{"compound": "C₇H₁₄N₂O₄", "space_group": "P1̄, triclinic", "system": "O-site Cl, 2i site at (0.37, 0.53, 0.31)", "method": "r²SCAN+rVV10 with HSE06 band edges", "zero-phonon line for hole capture in charge state 0 [eV]": 3.43, "lattice reorganization energy λ (h⁺ capture, initial q = 0) [eV]": 1.81, "mean phonon energy Eph for capture of a hole by the 0 charge state [meV]": 129, "ΔEb (classical, nonradiative hole capture, q = 0) [eV]": 0.37, "PL peak position for radiative hole capture by the 0 charge state [eV]": 1.63, "PL band width W(300 K) for hole capture by the 0 state [eV]": 1.14}
{"compound": "orthorhombic perovskite barium plutonate(010) surface", "system": "terminated by O over Pu and, on the other side, terminated by BaO over O", "method": "r²SCAN", "surface energy γ̄ (mean of top and bottom surfaces) [J/m^2]": 0.86, "azimuthally averaged mean surface stress (tensile > 0) [N/m]": 1.1}
{"compound": "ZrFe₆P₄(101̄0) surface", "space_group": "P6̄m2, hexagonal", "system": "terminated by Fe over 2 Fe and, on the other side, terminated by 2 P over Fe", "method": "r²SCAN", "surface energy γ̄ (mean of top and bottom surfaces) [J/m^2]": 1.89, "azimuthally averaged mean surface stress (tensile > 0) [N/m]": 1.8}
{"compound": "tungsten diselenide (WSe₂)", "space_group": "R3m, rhombohedral", "method": "HSE", "theoretical Eg (monolayer) [eV]": 2.02}
{"compound": "Mg₆Ir(001) surface", "space_group": "Cmcm, orthorhombic", "system": "terminated by Mg over Mg₂Ir", "method": "r²SCAN", "work function φ [eV]": 3.21}
{"compound": "NdNi2Al3", "space_group": "P6/mmm", "system": "Al and Ni on each other's sites, charge: 0", "method": "r²SCAN", "close anti-site pair energy [eV]": 0.86}
{"compound": "HgZnSe2", "space_group": "I-42d", "system": "Se on Hg's site, in the growth that favours it most", "method": "r²SCAN+rVV10 with HSE06 band edges", "remark": "further charges may be stable", "formation energy E_f of the defect with charge +2 for a Fermi level at the top of the valence band [eV]": 1.07, "formation energy E_f of the defect with charge +1 for a Fermi level at the top of the valence band [eV]": 1.09, "formation energy E_f of the defect with charge 0 for a Fermi level at the top of the valence band [eV]": 1.38}
{"compound": "Cu₂In₂O₅(001) surface", "space_group": "Pna2₁, orthorhombic", "system": "terminated by O over In, from the bulk band edges", "method": "HSE", "E_vac − E_CBM [eV]": 4.14}
{"compound": "chalcopyrite Ga₂AsP", "system": "P vacancy", "method": "r²SCAN with HSE06 band edges", "remark": "further charges may be stable", "(1-/1+) CTL above the VBM [eV]": 0.80, "(1-/1+) CTL below the CBM [eV]": 1.25, "(2-/1-) CTL above the VBM [eV]": 1.78, "(2-/1-) CTL below the CBM [eV]": 0.27, "(3-/2-) CTL above the VBM [eV]": 1.79, "(3-/2-) CTL below the CBM [eV]": 0.26}
{"compound": "Eu2PdH4", "space_group": "Pnma", "system": "(001) surface, ending in Eu over 2 H", "method": "r²SCAN", "outward displacement of the outermost Eu atoms relative to the slab centre [angstrom]": -0.06}
{"compound": "Y2Ti2O7", "space_group": "C2/m", "system": "(110) surface, ending in O over O and Y", "method": "r²SCAN", "ESS − EV (filled surface states) [eV]": 0.32, "tensile surface stress τ averaged over in-plane directions [N/m]": 1.6}
{"compound": "NiIrF6", "space_group": "P-31c", "system": "(0001) surface, ending in 3 F over Ir, from the bulk band edges", "method": "HSE", "E_vac − E_CBM [eV]": 7.84}